{"formula": "Ru2Al3", "sg": "I4/mmm, No. 139", "case": "O in an interstitial position, other low-energy O position, 2 Al + 4 Ru coordination, distance to nearest ideal Al site 1.54 Å", "xc": "PBEsol on rescaled r2SCAN geometries", "remark": "not checked against measurements", "energy above the r2SCAN ground-state configuration (O coordinated by 3 Al and 1 Ru, ZPE not included) [eV]": 0.27}
{"formula": "Al", "sg": "Fm-3m, No. 225", "case": "H in an interstitial position, competing low-energy geometry, H–Al coordination number 6, d(H–nearest ideal Al site) = 1.99 Å", "xc": "RPBE on rescaled r2SCAN geometries", "remark": "not checked against measurements", "energy above the r2SCAN ground-state configuration (H coordinated by 4 Al, ZPE not included) [eV]": 0.16}
{"formula": "VSi2", "sg": "P6222, No. 180", "case": "H in an interstitial position, another low-energy site, H coordinated by 2 V and 2 Si, 1.62 Å from the closest ideal Si lattice site", "xc": "PBEsol on rescaled r2SCAN geometries", "remark": "not checked against measurements", "energy above the r2SCAN ground-state configuration (H coordinated by 2 V and 2 Si, ZPE not included) [eV]": 0.18}
{"formula": "AuAl2", "sg": "Fm-3m, No. 225", "case": "N in an interstitial position, other low-energy N position, 3 Al + 1 Au coordination, distance to nearest ideal Al site 1.51 Å", "xc": "PBEsol on rescaled r2SCAN geometries", "remark": "not checked against measurements", "energy above the r2SCAN ground-state configuration (N coordinated by 4 Al and 1 Au, ZPE not included) [eV]": 0.06}
{"formula": "W2C", "sg": "P-31m", "case": "interstitial H, another low site, H takes a site of C and pushes that atom out, H next to 6 W, host C displaced off the lattice sites, 0.42 Å from the nearest ideal C site", "xc": "RPBE on rescaled r2SCAN geometries", "remark": "not checked against measurements", "energy above the r2SCAN ground-state configuration (H coordinated by 6 W and 2 C, ZPE not included) [eV]": 0.26}
{"formula": "Mo3Si", "sg": "Pm-3n, No. 223", "case": "H in an interstitial position, another low-energy site, H coordinated by 3 Mo and 1 Si, 1.75 Å from the closest ideal Si lattice site", "xc": "RPBE on rescaled r2SCAN geometries", "remark": "not checked against measurements", "energy above the r2SCAN ground-state configuration (H coordinated by 4 Mo, ZPE not included) [eV]": 0.11}
{"formula": "TiSi2", "sg": "Fddd", "case": "interstitial P, another low site, P takes a site of Si and pushes that atom out, P next to 3 Si and 4 Ti, host Si displaced off the lattice sites, 0.44 Å from the nearest ideal Si site", "xc": "r2SCAN", "remark": "not checked against measurements; a lower, broken-up form of the interstitial isn't counted", "relative energy (above r2SCAN's most stable site, which has P next to 4 Si and 4 Ti, host Si displaced off the lattice sites; without zero-point energy) [eV]": 0.04}
{"formula": "TiN", "sg": "Fm-3m, No. 225", "case": "Ar in an interstitial position, another low site, Ar takes a site of N and pushes that atom out, Ar next to 4 N and 6 Ti, host N displaced off the lattice sites, 0.55 Å from the nearest ideal N site", "xc": "r2SCAN+rVV10 on rescaled r2SCAN geometries", "remark": "not checked against measurements; the small cell strains the interstitial, raising its energy", "relative energy (above r2SCAN's most stable site, which has Ar next to 6 N and 6 Ti, host N displaced off the lattice sites; without zero-point energy) [eV]": 0.05}
{"formula": "V2AlC", "sg": "P63/mmc, No. 194", "case": "H in an interstitial position, other low-energy H position, 3 Al + 2 V coordination, distance to nearest ideal Al site 1.67 Å", "xc": "r2SCAN+rVV10 on rescaled r2SCAN geometries", "remark": "not checked against measurements", "relative energy (above r2SCAN's most stable site, which has H next to 3 V and 3 Al and 1 C; without zero-point energy) [eV]": 0.25}
{"formula": "CuAl2", "sg": "I4/mcm, No. 140", "case": "P in an interstitial position, another low-energy configuration, P with 5 Al and 2 Cu neighbors and 1.54 Å from the closest Al site of the perfect crystal, host Al pushed off-site", "xc": "r2SCAN+rVV10 on rescaled r2SCAN geometries", "remark": "not checked against measurements", "energy above the r2SCAN ground-state configuration (P coordinated by 4 Al, ZPE not included) [eV]": 0.07}
{"formula": "Al3Sc", "sg": "Pm-3m, No. 221", "case": "H in an interstitial position, other low-energy H position, 3 Al + 1 Sc coordination, distance to nearest ideal Al site 1.72 Å", "xc": "RPBE on rescaled r2SCAN geometries", "remark": "not checked against measurements", "energy above the r2SCAN ground-state configuration (H coordinated by 2 Al and 2 Sc, ZPE not included) [eV]": 0.00}